Formula  Functional  Remark  Δ$_{r}$G at 300 °C, p$_{i}$ = 1 bar for every gas [eV]  Δ$_{r}$G at 400 °C, p$_{i}$ = 1 bar for every gas [eV]
1:2:2 reaction of gaseous Ni(PF$_{3}$)$_{4}$, SiHCl$_{3}$ and H$_{2}$ yielding one formula unit of solid NiSi$_{2}$ plus 4 PF$_{3}$(g) and 6 HCl(g)  rev-vdW-DF2  this method missed its lab check, putting depositions too far uphill  0.66  -0.08